First-principles data

| crystal | symmetry | case | method | remark | result |
|---|---|---|---|---|---|
| IrPd3Al4 | P4/mmm, no. 123 | - | PBEsol | without LO-TO splitting | top zone-centre optical mode 384 cm-1 |
| CuAgZnTiS4 | I-4, no. 82 | - | PBEsol | doubtful | ⟨ε∞⟩ 10.23; orientationally averaged refractive index in the long-wavelength limit 3.199 |
| SrCd2O3 | Immm, no. 71 | - | LMBJ | - | computed smallest valence-to-conduction band gap at the same k-point 2.458 eV |
| Ca3HfZr2N6 | C2/m, no. 12 | - | HSE06 | - | E_f -1.6 eV per atom |
| ordered Cs0.25Rb0.75Te | Pm, no. 6 | - | WC | doubtful: it includes the strain energy of another functional's geometry | E_f -0.8 eV per atom |
| Ca6ZrSe8 | Fm-3m, no. 225 | - | HSE06 | - | mean atomic volume 27 Å3/atom |
| Ge2BiSbTe5 | Cm | - | PBEsol | without LO-TO splitting | top zone-centre optical mode 162 cm-1 |
| LuCo2Ge2 | I4/mmm | +1.5% uniaxial strain along [001] | PBEsol | - | electronic DOS in a window of about ±0.2 eV centered on the Fermi energy 0.542 states/eV per atom; strain energy Es 1.397 meV atom⁻¹; uniaxial tensile stress (negative in compression) 2.395 GPa |
| KBiSTe | R3m, no. 160 | - | PET-OMAD-S (machine-learned potential) | without LO-TO splitting | top zone-centre optical mode 205 cm-1 |
| Au3AgNi2 | P4/mmm, no. 123 | - | r2SCAN+rVV10 | - | mean atomic volume 15 Å3/atom |
| La6IrO12 | R-3 | - | r2SCAN+D3(BJ)-ATM | - | net magnetization 0.2 Bohr magnetons per atom |
| Ba2Ca2BiTe2Br | I4/mmm, no. 139 | - | HSE06 | - | mean atomic volume 39 Å3/atom |